Computed values

DFT (PBEsol) predicts that the (10-10) surface of hexagonal InGaO3 [P63/mmc] (11.5 Å film) has a valence band maximum below the vacuum level of 6.0 eV.
PBEsol0 gives a sheet of CdCl2-type CoCl2 (2 layers thick) a valence band maximum below the vacuum level of 8.6 eV.
HSEsol predicts that a sheet of ZrTiSeS5 (remark: doubtful) has a valence band maximum below the vacuum level of 6.3 eV.
DFT (PBE) predicts that Hf at the vanadium position (Hf_V) (site 2 of 2) in a sheet of V2MoO8 (substituted fraction x = 1/6) (remark: doubtful) has a valence band maximum below the vacuum level of 8.4 eV.
PW91 predicts that the (11-20) surface of CaHCl [P63/mmc] (5.8 Å film) has a valence band maximum below the vacuum level of 4.3 eV.
In the lab, Nb2O5 (phase not stated) shows an ionisation energy of 7.79 eV. DFT (PBEsol) gives the (010) surface of Nb2O5 [Pmmn] (6.4 Å film) a valence band maximum below the vacuum level of 5.8 eV.
HSEsol gives a (110) film of TiO2 (about 12 Å thick) a valence band maximum below the vacuum level of 7.8 eV.
DFT (PBE) predicts that rhombohedral ordered Hg0.5Mg0.5Se0.5Te0.5(11-20) surface [R3m] (13.5-Å-thick slab) has a valence band maximum below the vacuum level of 5.3 eV.
DFT-LDA predicts that chalcopyrite MgSnAs2(110) surface (4.3-Å-thick slab) has a valence band maximum below the vacuum level of 5.6 eV.
DFT (r2SCAN) gives baddeleyite-type HfO2(001) surface (13.2-Å-thick slab) a valence band maximum below the vacuum level of 7.4 eV.
DFT (r2SCAN) predicts that orthorhombic ordered Cd0.5Hg0.5Te(110) surface [Pmc2_1] (8.0-Å-thick slab) has a valence band maximum below the vacuum level of 5.3 eV.
DFT (PBE) gives the (100) surface of TiSiO4 [Cmmm] (15.7 Å film) a valence band maximum below the vacuum level of 7.5 eV.
HSEsol predicts that a sheet of Hf3TeSe2S3 has a valence band maximum below the vacuum level of 6.1 eV.
r2SCAN+rVV10 gives rhombohedral Y2O3(0001) surface [R-3c] (7.6-Å-thick slab) a valence band maximum below the vacuum level of 4.3 eV.
DFT (PBE) predicts that orthorhombic Y2HfO5(001) surface [Cmcm] (16.3-Å-thick slab) has a valence band maximum below the vacuum level of 4.4 eV.
DFT-LDA gives tetragonal CuTlSe2(110) surface [I-42d] (4.1-Å-thick slab) a valence band maximum below the vacuum level of 5.1 eV.
rev-vdW-DF2 gives a sheet of Mo2S3Se [P21/m] (2 layers) a valence band maximum below the vacuum level of 5.3 eV.
DFT (PBEsol) predicts that a sheet of rhombohedral BiInSe2Te [R3m] (2 layers thick) (remark: doubtful) has a valence band maximum below the vacuum level of 5.5 eV.
DFT (PBEsol) gives the (110) surface of Rb4HCl3 [P4/mmm] (12.9 Å film) a valence band maximum below the vacuum level of 3.9 eV.
AM05 predicts that Si-I(111) surface (18.9 Å thick hydrogen-passivated film) has a valence band maximum below the vacuum level of 4.6 eV.
DFT (PBEsol) gives W at the Mo position (W_Mo) in a sheet of MoTe2 (substituted fraction x = 1/12) a valence band maximum below the vacuum level of 4.9 eV.
PBE0@PBE gives tetragonal ordered Sn0.5Ge0.5O2(100) surface [P-42_1m] (9.2-Å-thick slab) a valence band maximum below the vacuum level of 9.8 eV.
DFT (PBEsol) predicts that hexagonal Hf2N2S(11-20) surface [P6_3/mmc] (7.1-Å-thick slab) has a valence band maximum below the vacuum level of 6.2 eV.
DFT-LDA predicts that a sheet of monoclinic BiSbTe3 [C2/m] (2 layers thick) has a valence band maximum below the vacuum level of 5.2 eV.
DFT (PBEsol) predicts that tetragonal MgC2(001) surface [I4/mmm] (8.4-Å-thick slab) has a valence band maximum below the vacuum level of 6.7 eV.
HSE06@PBE gives the (10-10) surface of HgCdS2 [P63mc] (10.8 Å film) a valence band maximum below the vacuum level of 6.2 eV.
DFT (PBEsol) gives a sheet of TaVO5 [P21/m] (1 layer) a valence band maximum below the vacuum level of 8.6 eV.
HSE06@PBE gives the (010) surface of Ga3InN4 [Cm] (5.0 Å film) a valence band maximum below the vacuum level of 6.3 eV.
DFT (PBEsol) gives monoclinic MgCd2C3N6(010) surface [C2/m] (5.2-Å-thick slab) a valence band maximum below the vacuum level of 5.1 eV.
PW91 predicts that orthorhombic HfGeO4(100) surface [Cmmm] (16.5-Å-thick slab) has a valence band maximum below the vacuum level of 7.7 eV.
PBE+D3(BJ) gives a sheet of monoclinic TiSn2S6 [C2/m] (1-layer) a valence band maximum below the vacuum level of 6.4 eV.
In experiments on GaTe (C2/m), the ionisation energy is 4.95 eV. PBE+D3+SOC gives a sheet of hexagonal GaTe [P63/mmc] (1 layer) a valence band maximum below the vacuum level of 5.1 eV.